AlPbTe3 (P-31m) by rev-vdW-DF2 => near-Fermi-level density of states (DOS, window half-width ≈ 0.2 eV) 0.740 states/eV per atom
Sn2Te3 (R-3m) by SCAN+rVV10 => near-Fermi-level density of states (DOS, window half-width ≈ 0.2 eV) 0.483 states/eV per atom
ZrOHI (R-3m), P = 4 GPa by HSE06+D3(BJ) => mean atomic volume 14 A^3/atom
Ba2SrGa2 (P-3m1) by GGA-PBEsol => bulk modulus 19 GPa
CaS3 (Aea2), under biaxial strain of -2.25% in the (001) plane by GAM => total energy per atom referenced to zero strain 4.050 meV per atom, ⟨σ_∥⟩ (tension positive) -1.197 GPa
CaO2 (Immm), under biaxial strain of -2.25% in the (100) plane by GGA-PBEsol (remark: without LO-TO splitting) => highest phonon wavenumber at q = 0 (without LO–TO splitting) 901 cm^-1
Zn6SeTe5 (P-4m2) by Stillinger-Weber (force field) => wavenumber of the lowest-lying optical phonon at the Brillouin zone centre (negative if imaginary) 38.53 cm^-1
chalcopyrite AgGaSe2 (I-42d), +0.8% uniaxial strain along [110] by GW (G₀W₀@HSE06) => calculated smallest direct gap 1.688 eV; vs experiment: unstrained AgGaSe2 (I-42d): band gap = 1.8 eV
Cu2AlSi2 (P-3m1) by GGA-PBEsol => wavenumber of the lowest-lying optical phonon at the Brillouin zone centre (negative if imaginary) -36.94 cm^-1
Ta4Nb3 (P6/mmm) by TM => near-Fermi-level density of states (DOS, window half-width ≈ 0.4 eV) 0.964 states/eV per atom
Cs5H3F2 (C2/m), (001) biaxial strain, ε_∥ = +2.4%, ε_⊥ = 0 by r²SCAN (remark: without LO-TO splitting) => highest phonon wavenumber at q = 0 (without LO–TO splitting) 625 cm^-1
MgCd2Zn4O7 (Cm), +0.5% biaxial strain in the (001) plane by HSE => calculated smallest direct gap 2.467 eV, total energy per atom referenced to zero strain 0.390 meV per atom, ⟨σ_∥⟩ (tension positive) 1.158 GPa
Ba2AuAs (R-3m) by GGA-PBEsol => mean atomic volume 36 A^3/atom
LaNiAgGa (R3m), in the LaNiCuGa lattice by r²SCAN => mean nearest-neighbour (NN) spacing 2.630 Å, average Ag-site bond length (10 nearest neighbors) 2.823 Å
AlB3N4 (P-4m2), +3.6% biaxial strain in the (001) plane, other dimensions held by GFN1-xTB (tight binding) => total energy per atom referenced to zero strain 36.47 meV per atom, ⟨σ_∥⟩ (tension positive) 20.95 GPa
LuTiSi (P4/nmm) by DFT-LDA => mean atomic volume 18 A^3/atom
tetradymite-type Hf2PTe2 by BEEF-vdW => near-Fermi-level density of states (DOS, window half-width ≈ 0.2 eV) 0.344 states/eV per atom, Hill shear modulus 21.14 GPa, polycrystalline Young's modulus (Hill) 51.92 GPa, elastic stiffness c11 116.8 GPa, elastic stiffness c12 29.79 GPa, elastic stiffness c13 8.95 GPa
HfNb3C2P2 (P3m1) by r²SCAN => mean atomic volume 14 A^3/atom
SrPd2As2 (I4/mmm) by HSE => near-Fermi-level density of states (DOS, window half-width ≈ 0.2 eV) 0.308 states/eV per atom
Sc2InAl2N5 (C2/m) by r²SCAN => static dielectric constant ε_0 44
NbCo3Al2 (P4/mmm), P = 10 GPa by HSE => wavenumber of the lowest-lying optical phonon at the Brillouin zone centre (negative if imaginary) 149.9 cm^-1
ordered Sn0.5Ge0.5 (P-3m1), P = 2 GPa by vdW-DF3-opt1 => mean atomic volume 27 A^3/atom
ordered Hf0.5Ti0.5Mo (P4/mmm) by WC => mean atomic volume 17 A^3/atom
AgRbBi2S4 (C2) by TASK => average electron effective mass 0.43 m₀